Calculated properties

According to RPBE//rev-vdW-DF2, the reaction Ru(acac)2(CO)2* → Ru(CH3C(O)CHC(CH2)O)(acac)(CO)2* + H* on Ru(0001) precovered with 5.7 NH per nm² (1.59 nm² cell, acac: acetylacetonate) (remark: the reactant is unbound in this method, so this means little) has a forward activation barrier from the adsorbed reactant of 0.32 eV.
According to r2SCAN+rVV10//rev-vdW-DF2, ligand loss from Mo(N(CH3)2)3* to give Mo(N(CH3)2)2* and N(CH3)2* on silicon-terminated Mo5Si3(110) (remark: the same calculation in rev-vdW-DF2 missed its lab check) has a forward activation barrier from the adsorbed reactant of 0.02 eV.